First-principles data

Crystal & Case & Theory & Remark & Atoms-in-molecules (AIM) charge on the Si undergoing attack [e] & Bader charge on the leaving N atom [e] & Bader charge on the Cl atom of the molecule [e] & Bader charge of the transferred hydrogen [e] \\
\hline
Hf$_{2}$Si$_{2}$O$_{5}$N$_{2}$ (amorphous) & reaction Si-N + HCl → Si-Cl + H-N of one molecule with one Si-N bond, at one 1.7 Å bond picked for a low transition state, with the attacked Si bonded to 3 O and 1 N, and the leaving N to 2 Si and 2 Hf at angles of 88°, 121° and 142° to the bond, with the molecule beside it, before it reacts & r2SCAN+rVV10 & a learned potential made the glass & 3.22 & -2.18 & -0.51 & 0.45 \\